{"compound": "Ba2MgP2", "space_group": "Cmc21", "method": "r2SCAN+rVV10", "formation enthalpy [eV per atom]": -1.21}
{"compound": "alpha-AgGaO2", "space_group": "R-3m, No. 166", "method": "r2SCAN", "temperature coefficient of the band gap at room temperature [meV/K]": -0.30, "zero-point renormalization of the band gap [meV]": -197, "Eg(300 K) − Eg(static lattice) [meV]": -242, "ΔEg (0 K → 300 K) [meV]": -45, "orientationally averaged clamped-ion permittivity": 5.60}